First-principles data

compound & space group & case & theory & remark & result \\
\hline
the reaction NiCl2(g) + H2O(g) → Ni(s) + 1/2 O2(g) + 2 HCl(g) & - & - & CCSD(T) with measured sublimation enthalpies & - & ΔH$_r$ at 298 K 1.33 eV \\
gas-phase oxidative addition CuCp + CH4 → CuH(CH3)Cp & - & - & PW6B95-D3(BJ)//ωB97X-D3(BJ) & the same calculation in ωB97M-V missed its lab check on transition metals' reaction enthalpies; a species has a lower, rearranged form; a species is a high-lying triplet, not what would really form & enthalpy of reaction at 298 K 245.9 kJ mol⁻¹ \\
atomic Cl adsorbed on Ni/Si-terminated NiSi(111) precovered with 2.6 H per nm² & - & 1.16 nm² cell & rev-vdW-DF2 & the layer rearranges into a higher form than its reference, and a lower one may exist & d(Cl_ads–Si_surf), shortest 2.10 Å \\
an extra Ir atom in amorphous SiO2 with one OH group to six Si & - & charge -1, Fermi level at mid-gap, mean over cells' lowest sites & HSE06 on r²SCAN geometries & not checked against measurements; the glass is a bond-switching model & solution energy relative to a free iridium atom -1.38 eV \\
o-Hf$_{0.5}$Zr$_{0.5}$O$_2$ layer with TiN(111) contacts on both sides and a surplus of 5.6 O atoms per nm² & - & added Si atom (bonded to 4 O at 1.62 to 1.66 Å; 3.2 Å into the orthorhombic Hf0.5Zr0.5O2 from the electrode's outer plane that the polarization points away from) at Si on Zr's site (3.2 Å into the orthorhombic Hf0.5Zr0.5O2 from the electrode's outer plane that the polarization points away from) in a stack & DFT (r2SCAN) & one small model of the interface; the oxide has a head-to-head domain wall & ground-state atoms-in-molecules (AIM) charge on Si 3.31 e; occupancy gain of the atom carrying the core hole (states within about ±1 eV of E$_F$) 0.05 \\
pseudomorphic Si0.5Ge0.5 on Si(001) & - & Si atom (bonded to 2 Si at 2.35 to 2.41 Å and 1 Ge at 2.40 Å; 2.1 Å from the defect's centre; 6.2 Å into the Si0.5Ge0.5 from the interface) at a Ge vacancy (charge -1; spin moment 1 μB; 4.9 Å into the Si0.5Ge0.5 from the interface) in a stack & hybrid DFT (HSE06) & one small model of the interface & Si IAO charge (ground state) -0.10 e \\
amorphous In-Ga mixed oxide with a molar In-to-Ga ratio of 1:5 & - & Ga atom (bonded to 5 O; 3.52 Å from the defect) at an O vacancy holding one H (charge -1; as H on metal; the missing O was bonded to 1 In and 2 Ga; nearest metals Ga at 1.7 Å, In at 1.8 Å, Ga at 2.2 Å, Ga at 3.2 Å and Ga at 3.3 Å) & LAK on r²SCAN geometries & such values missed their lab check; a learned potential made the glass; metals trap two of the electrons, and in HSE06 such forms are almost never as stable as charge +1 & C_Q(⁷¹Ga) 17.4 MHz \\
amorphous 2:1:2 indium-gallium-zinc oxide & - & O atom (bonded to 2 In, 1 Ga and 1 Zn at 1.91 to 2.28 Å), defect-free quenched configuration #7 & HSE06 on r²SCAN geometries & such values missed their lab check; a learned potential made the glass & oxygen-17 quadrupolar coupling C_Q 1.72 MHz \\
all-amorphous Al$_2$O$_3$-on-InGaZn$_4$O$_7$ stack & - & O atom (bonded to 2 Al at 1.81 to 1.92 Å and 2 Zn at 1.98 to 2.17 Å; 3.4 Å from the defect's centre; at the interface) at N on O's site with added H (charge 0; 1.7 Å into the amorphous InGaZn4O7 from the interface) in a stack & HSE06 ΔSCF & atoms' shifts narrowly missed their lab check; one small model of the interface & ΔBE (O 1s, same atom, with defect minus without) 0.10 eV \\
decomposition of Mo(C$_6$H$_6$)$_2$* to Mo(C$_6$H$_6$)* + C$_6$H$_6$* on t-MoSi$_2$(112) with Si termination and a precoverage of 19.4 Mo/nm² & - & surface cell area 1.65 nm² & harmonic transition-state theory on rev-vdW-DF2 & this method missed its lab check on clean surfaces' barriers; the surface itself rearranges; an adsorbed state may be short-lived; the barrier may be far too high, as the path may not begin at the reactant's lowest pose; only an estimate, as no saddle converged; may be too fast, as any rise to the separated fragments isn't counted & decadic logarithm of the forward rate coefficient in s⁻¹ at 200 °C -6.4; decadic logarithm of the forward rate coefficient in s⁻¹ at 300 °C -3.1; decadic logarithm of the forward rate coefficient in s⁻¹ at 400 °C -0.7 \\
MgF2(110) & - & ligand transfer F* + SiHCl(CH3)2 → Cl* + SiHF(CH3)2, which hands Cl to a top Mg atom (originally bonded to 5 F), 1.58 nm² cell & RPBE//r²SCAN+rVV10 & not checked against measurements & energy of the lowest-energy bound state located relative to the separated reactants -0.18 eV \\
ferroelectric lithium tantalate & - & Ga incorporated on the Li sublattice (GaLi) & hybrid DFT (HSE06) & the host's gap is unsure & charge-state transition level (2+/0) under the CBM 0.36 eV \\
wurtzite aluminum nitride & P6$_3$mc & B incorporated on the Al sublattice complexed with Mg incorporated on the Al sublattice (BAl–MgAl), charge +1, spin 1, about Cs symmetry, nucleus: Al with 4 N at 1.87 to 1.91 Å, 5.88 Å from the atom with the most spin, mean of 2 alike & r²SCAN on HSE06 geometries & - & quadrupole coupling constant C$_Q$(²⁷Al) 4.80 MHz; spin density integrated over the atom's Voronoi cell -0.005 electrons \\
the aqueous cleavage of the Si-H bond of Si-H on the dimer of a nine-atom cage cut from Si(100) and capped with H (a cluster model of silicon) by NH2O⁻ & - & 3 further explicit waters, etchant at 1 mol/L, associative path & ωB97M-V/C-PCM//B3LYP-D4 & this method missed its lab check & G$_{rel}$ of the reactant complex (RC) at 25 °C, with the infinitely separated reactants set to zero 33.8 kJ mol⁻¹; G(TS1) − G(separated reactants) for Si–O formation at 25 °C 25.0 kJ mol⁻¹; free energy of the adduct intermediate relative to the isolated reactants at 25 °C 5.6 kJ mol⁻¹; free energy of the second transition state (Si–H bond breaking and hydrogen transfer) with respect to the isolated reactants at 25 °C 67.9 kJ mol⁻¹; ΔG of the product complex vs. separated reactants (25 °C) -58.6 kJ mol⁻¹ \\
β-gallium(III) oxide & - & Al incorporated on the Ga sublattice complexed with the O vacancy (AlGa–VO), O site: 3-fold Ga coordination, mean distance 1.91 Å, Ga site: 6-fold O coordination, mean distance 2.00 Å, net moment 0 μB (q = +2) and 1 μB (q = +1), metastable geometry for q = +2 & DFT (r2SCAN) & one charge is never the lowest (negative U); the pair isn't bound at some charges; this method missed its lab check & charge-state transition level (2+/+) referenced to the VBM 2.21 eV; charge-state transition level (2+/+) under the CBM 0.81 eV \\
amorphous SiO$_2$ with a surface fluorine density of 4.1 nm⁻² & - & C atom (bonded to 2 H, C and P) of intact adsorbed BuPO3H2, adsorbed at a surface density of 0.69 × 10¹⁴ per cm² & r²SCAN ΔSCF on r²SCAN+rVV10 geometries & its lab check passed, but had no case like this; one small patch, and a learned potential made the glass; the surface is metastable, as it has a lower form & BE(C 1s) relative to E$_{vac}$ of the surface prior to adsorption (single-line experimental calibration) 291.76 eV \\
loss of one H atom from adsorbed CHCC to the Co/Si-terminated CoSi$_2$(110) surface, leaving CCC* and H* & - & - & rev-vdW-DF2 & not checked against measurements & reaction energy with each species adsorbed separately 0.86 eV \\
HfSiO4 & I41/amd & Al on Si's site next to a vacancy of O, charge +1, Cs symmetry, local vibrational mode: the 2nd highest of 2, mostly of atoms other than the defect's Al, in a phonon gap & DFT (r2SCAN) & - & fractional contribution to the kinetic energy of the mode from one oxygen atom located 1.70 Å from the defect aluminum 0.43; fraction of the mode's kinetic energy on an O atom 1.71 Å from the defect's Al (larger fraction of 2 such atoms) 0.24; fraction of the mode's kinetic energy on an O atom 1.71 Å from the defect's Al (smaller fraction of 2 such atoms) 0.11; fraction of the mode's kinetic energy localized on the defect's Al atom 0.07; fractional contribution to the kinetic energy of the mode from one oxygen atom located 2.01 Å from the defect aluminum 0.03 \\
amorphous InGaZnO$_4$ with 6.9 OH groups/nm² & - & surface Ga atom (bonded to 4 O; 4.7 Å below the adsorbate-free surface's top heavy atom) beside the adsorbed product of the step O-H* + O-AlCl2* → (O)2AlCl* + HCl (earlier: AlCl3 monomer binds at O-H and loses Cl as HCl), adsorbed at a surface density of 0.86 × 10¹⁴ per cm² & r²SCAN on r²SCAN+rVV10 geometries & one small patch, and a learned potential made the glass; the surface is metastable, as it has a lower form; the product may have lower forms & initial-state Bader charge of Ga (no core hole) 1.90 e; q$_{Bader}$(Ga) with the core hole (hole charge included) 2.28 e \\
amorphous Mo54N36O10 & - & melt-quenched & r²SCAN on PBEsol geometries & not fully relaxed; a learned potential made the glass & g(E$_F$) 0.44 states/(eV atom) \\
c-boron nitride & - & F interstitial (F$_{i}$), charge state +1 & HSE06 (partly with r²SCAN force constants) + T-matrix & not checked against measurements; the defect's scattering is probably a little low; a charged defect's resonance can depend on the cell's size; from a small supercell, whose images affect the defect strongly & frequency of the lowest phonon-scattering resonance, sharp or broad, determined from scattering phase shifts 4.0 THz \\
surface step Ru(acac)3* + H* → Ru(acac)2* + Hacac* on the ruthenium (10$\bar{1}$1) surface & - & Hacac: acetylacetone (enol), acac: acetylacetonate & r²SCAN+rVV10//rev-vdW-DF2 & the same calculation in rev-vdW-DF2 missed its lab check; close to its periodic image, so may depend on the cell's size; the saddle is only one stage's, and another may be higher; the barrier may be far too high, as the path may not begin at the reactant's lowest pose; DFT didn't follow the whole path & E$_{act}$ vs. separately adsorbed reactants 1.73 eV \\
CuAu-I ordered In$_{0.5}$Ga$_{0.5}$As & P$\bar{4}$m2 & Be incorporated on the Ga sublattice complexed with Si incorporated on the In sublattice (BeGa–SiIn), In and Ga in alternate (001) planes (the real alloy is mostly random), charge 0, C1 symmetry, atom: the defect's Si, with 4 As as neighbours & DFT (r2SCAN) & - & on-site IFC along the stiffest principal axis (rest of the lattice fixed) 11.2 eV/Å²; on-site IFC (intermediate axis, other atoms fixed) 10.7 eV/Å²; on-site IFC (softest axis, other atoms fixed) 10.4 eV/Å² \\
near-interface Ga vacancy, Al$_2$SiO$_5$ on (0001) GaN & - & 1.5 Å into GaN from interface 2, N-polarity (000$\bar{1}$) face of GaN touching Al$_2$SiO$_5$, 4 bonds to N & hybrid DFT (HSE06) & one site in one model; the defect moves or rebonds away from this site & net spin magnetic moment in charge state +3 0.00 Bohr magnetons; shortest N–N internuclear distance across the vacancy with defect charge q = +3 1.26 Å \\
hydrogen-terminated 4H-SiC(0001) with one Si-H bond per top-layer Si atom & - & etch step (*C)3Si• + CHF3(g) → (*C)3SiF + CHF2(g) (the dangling bond taking F from CHF3), 0.98 nm² surface cell & r²SCAN+rVV10 & on the hexagonally stacked one of this polytype's two terraces & energy of the highest occupied state of the initial slab, referenced to vacuum -5.37 eV; E$_{LUMO}$ (slab, before reaction, vs. vacuum) -3.63 eV; change in outward dipole moment per cell from the initial surface to the transition state 0.21 e Å \\
hydroxylated α-Al2O3(0001), with 15.3 bridging OH per nm² & - & reaction O-H* + Sn(tBu)(NMe2)3 → O-Sn(tBu)(NMe2)2* + HNMe2 (first ligand exchange), 1.37 nm² cell & r²SCAN+rVV10 & other bonds change too & zero-point contribution to the reaction energy, with reactants and products each at infinite separation -0.02 eV \\
amorphous indium gallium tin oxide (In:Ga:Sn = 1:1:1 in atomic ratio) with interstitial hydrogen & - & - & HSE06 (relaxed in HSE06) & a learned potential made the glass; not checked against measurements; the RPA puts such levels lower in energy; some of its traps are shallow in r2SCAN, and may ionise in a larger cell & SD of the (+1/-1) CTL over sites 0.23 eV; standard deviation over sites of the transition level ε(+1/-1), including any exothermic hop at each charge 0.24 eV \\
zinc-blende boron phosphide & F$\bar{4}$3m & Pt interstitial (Pt$_{i}$) & hybrid DFT (HSE06) & a lower state may be missing; this method missed its lab check on levels & E$_{ZPL}$ (electron capture, initial charge +1) 1.58 eV \\
initially clean m-ZrO$_2$(001) after O → 2 F exchange at 11.2 O/nm² (rearranged structure) & - & 1.07 nm² surface cell & r²SCAN+rVV10 & a rebuilt layer, which a real surface needn't reach & mean Bader charge per added fluorine atom bonded to 2 Zr -0.76 e; average F–Zr bond length of added F bonded to 2 Zr 2.119 Å \\
amorphous Ga-Zn oxide (Ga:Zn = 2:1) & - & O atom (bonded to 2 Ga and 1 Zn; 2.60 Å from the defect) at an O vacancy holding two H (charge 0; as two H on metals; the missing O was bonded to 2 Ga and 1 Zn; nearest metals Ga at 1.7 Å, Zn at 1.8 Å, Ga at 2.1 Å, Ga at 3.0 Å and Ga at 3.3 Å) & DFT (r2SCAN) & not checked against measurements; a learned potential made the glass; with the core hole its sign may differ & initial-state O 1s binding energy relative to the average for oxygen in the defect-free film 0.33 eV; initial-state ΔBE(O 1s) vs. the same atom without the defect -0.25 eV \\
bare (100) facet of TiN & - & etch step *NH2 + *NH → *N + NH3(g) (NH3 forming from NH2 and a neighbouring NH; once the site has reacted with 3 HCl), 1.16 nm² surface cell & r²SCAN+rVV10 & not checked against measurements; other bonds change too; the initial surface may have a lower form; the reference surface relaxed to a lower form & reaction energy with the separated products as the final state 0.27 eV \\
Si$_3$N$_4$ capped with SiO$_2$ & - & Si atom (bonded to 1 O at 1.63 Å and 3 N at 1.72 to 1.80 Å; bonded to the added O; 3.1 Å into the amorphous Si3N4 from the interface) at interstitial O (charge +1; spin moment 1 μB; 2.9 Å into the amorphous Si3N4 from the interface) in a stack & HSE06 ΔSCF & atoms' shifts narrowly missed their lab check; one small model of the interface; the mean of any spin-split line; atoms move off their sites; the frozen core made Si's shifts 12% too large in test molecules & ΔBE (Si 2p, same atom, with defect minus without) 0.88 eV \\